First-principles data

formula; symmetry; case; theory; remark; E_surf [J/m2]
AlTi; P6̄m2; (112̄0) facet, film 7.1 angstroms in thickness; r2SCAN; doubtful: it includes the strain energy of another functional's geometry; 1.62
HfTiSi4; Amm2; (010) surface, 7.2 Å film; PBE; -; 1.90
Al₄As₅Ga; Imm2; (100) facet, film 4.1 angstroms in thickness; MACE-MPA-0 (machine-learned potential); -; 0.61
rock-salt MnO; Fm-3m; (001) surface, 17.4 Å film; PET-OMat-S (machine-learned potential); not the ground state; 0.54